Simulation summary

Co cluster with 2 atoms on H-covered Si(110), at one H per top Si atom (lowest-energy structure found, surface reactions included) was studied in PBEsol (remark: the same calculation in r2SCAN+rVV10 missed its lab check; it reacts with the surface, and a lower structure may well be missing), where its binding energy per atom against isolated adatoms (positive if bound) equals 0.40 eV, its energy per atom relative to the bulk metal equals 1.10 eV and its binding energy per atom against free atoms (positive if bound) equals 4.72 eV.
Within PBEsol, Ti_5 cluster supported on a MoS2 monolayer (most stable cluster geometry obtained, surface reaction not included) (remark: the same calculation in r2SCAN+rVV10 missed its lab check; rests on an intact structure that is metastable against reacting with the surface) is found to have a binding energy per atom against isolated adatoms (positive if bound) of 1.48 eV, an energy to detach one atom as an isolated adatom of 1.97 eV, an energy per atom relative to the bulk metal of 1.31 eV, a binding energy per atom against free atoms (positive if bound) of 4.52 eV and an energy to split into adsorbed clusters of 3 and 2 atoms of 1.43 eV.
4-atom Rh cluster on α-cristobalite SiO2(101) with 4.9 F per 100 Å² (most stable cluster geometry obtained, surface reaction not included) was studied in r2SCAN+rVV10 (remark: this method missed its lab check; an atom lies within the surface; rests on an intact structure that is metastable against reacting with the surface), where its binding energy per atom against isolated adatoms (positive if bound) equals 1.78 eV and its energy to detach one atom as an isolated adatom equals 3.15 eV.
a cluster of 6 platinum atoms on a bare (10-10)-oriented wurtzite ZnO substrate (most stable cluster geometry obtained, surface reaction not included) was studied in rev-vdW-DF2 (remark: the same calculation in r2SCAN+rVV10 missed its lab check; rests on an intact structure that is metastable against reacting with the surface), where its binding energy per atom against isolated adatoms (positive if bound) equals 1.45 eV, its energy to detach one atom as an isolated adatom equals 2.00 eV, its energy per atom relative to the bulk metal equals 1.44 eV, its energy to split into adsorbed clusters of 4 and 2 atoms equals 2.96 eV and its energy to split into adsorbed clusters of 3 and 3 atoms equals 2.48 eV.
Within r2SCAN+rVV10, adsorbed Ta cluster of size n = 2 on Cu(100) (most stable cluster geometry obtained, surface reaction not included) (remark: this method missed its lab check) is found to have a binding energy per atom against isolated adatoms (positive if bound) of 1.08 eV, an energy to detach one atom as an isolated adatom of 2.16 eV, an energy per atom relative to the bulk metal of 2.63 eV and a binding energy per atom against free atoms (positive if bound) of 5.68 eV.
Pt_3 cluster on the clean distorted cubic TaN(100) surface (most stable cluster geometry obtained, surface reaction not included) was studied in PBEsol (remark: the same calculation in r2SCAN+rVV10 missed its lab check; a soft, vacancy-free slab, unlike the real crystal), where its binding energy per atom against isolated adatoms (positive if bound) equals 0.54 eV and its energy per atom relative to the bulk metal equals 0.71 eV.
a 3-atom Mo cluster on hydroxylated α-Al2O3(0001), with 15.3 bridging OH per nm² (lowest form found, unreacted with the surface) was studied in rev-vdW-DF2 (remark: the same calculation in r2SCAN+rVV10 missed its lab check; rests on an intact structure that is metastable against reacting with the surface), where its binding energy per atom against isolated adatoms (positive if bound) equals 2.53 eV and its energy to detach one atom as an isolated adatom equals 2.92 eV.
Within PBEsol, Au_3 cluster on the clean TiN(100) surface (most stable cluster geometry obtained, surface reaction not included) (remark: the same calculation in r2SCAN+rVV10 missed its lab check) is found to have a binding energy per atom against isolated adatoms (positive if bound) of 0.19 eV, an energy to detach one atom as an isolated adatom of 0.43 eV, an energy per atom relative to the bulk metal of 0.96 eV and a binding energy per atom against free atoms (positive if bound) of 2.77 eV.